Within r2SCAN with spin–orbit coupling, cubic Ba2ZnTeO6 (space group #225) is found to have a undoped Seebeck coefficient with scattering by density of states (900 K) of -808 μV/K.
Holes in the valence band of tetragonal In4GeSb2Te (space group #121) was studied in HSE06 with spin–orbit coupling, where its Seebeck coefficient at 300 K (doping 1e+18 per cm³) equals 377 μV/K, its Seebeck coefficient at 300 K (doping 1e+19 per cm³) equals 208 μV/K, its Seebeck coefficient at 300 K (doping 1e+20 per cm³) equals 80 μV/K and its Seebeck coefficient at 300 K (doping 1e+21 per cm³) equals 27 μV/K.
Within r²SCAN, full-Heusler Fe2NbAl (space group #225) (600 K) is found to have a cubic forces at classical thermal displacements percent of harmonic of 13, a four phonon percent of heat carrying phonons scattering of 10 and a tunnelling percent of conductivity of 0.00.
orthorhombic SrPd (space group #63) was studied in r²SCAN, where its rms displacement along one axis at 0 K (Sr) equals 0.046 Å and its rms displacement along one axis at 0 K (Pd) equals 0.046 Å.
Within r²SCAN, triclinic Li6CuB4O10 (space group #2) is found to have a net magnetic moment of 0.0 μB/atom.
orthorhombic SrPbSiO4 (space group #19) was studied in HSE06, where its electronic permittivity equals 3.70, its refractive index equals 1.92, its birefringence equals 0.031, its reflectance below the gap equals 0.100 and its electronic polarisability equals 11.6 Å³ per formula unit.
Within r2SCAN+U, tetragonal CaMg6VO8 (space group #123) (300 K) is found to have a lattice thermal conductivity within one 100 nm grain (a) of 11 W/(m K), a lattice thermal conductivity within one 100 nm grain (b) of 11 W/(m K) and a lattice thermal conductivity within one 100 nm grain (c) of 8.6 W/(m K).
monoclinic Li3Sc(BO3)2 (space group #14) was studied in r²SCAN, where its rms displacement at 298 K (Li, a) equals 0.111 Å, its rms displacement at 298 K (Li, b) equals 0.118 Å, its rms displacement at 298 K (Li, c) equals 0.115 Å, its rms displacement at 298 K (Sc, a) equals 0.070 Å, its rms displacement at 298 K (Sc, b) equals 0.071 Å and its rms displacement at 298 K (Sc, c) equals 0.071 Å.